Calculated properties

At the HSE06//r²SCAN+rVV10 level, the removal of one surface atom as Ge(g) on clean p(2×2)-reconstructed Ge(100) surface with asymmetric (buckled) dimers after uptake of 9.4 S atoms/nm² (1.28 nm² cell) (remark: not checked against measurements; a rebuilt layer, which a real surface needn't reach; an upper bound) shows a removal energy at the easiest site found, with any ligands taken from the surface of 4.87 eV.